DFT results

When a Zn atom (bonded to 4 O; 3.96 Å from the defect) at an O vacancy holding one H (charge -1; as H on metal; the missing O was bonded to 1 Ga and 2 Zn; nearest metals Zn at 1.6 Å, Ga at 1.7 Å, Zn at 2.1 Å, Zn at 2.8 Å and Zn at 3.7 Å) in InGaZnO4 in a low-density amorphous state at 5.24 g/cm³ is calculated with LAK on r2SCAN geometries (remark: such values missed their lab check; a learned potential made the glass; it may ionize in a larger cell; metals trap two of the electrons, and in HSE06 such forms are almost never as stable as charge +1), the quadrupole coupling C_Q of ⁶⁷Zn is 22.1 MHz.